Within DFT-HSE06, MgO4W (P2_1/c) is found to have a mean distance from the W site to its 4 nearest neighbours of 1.765 Å.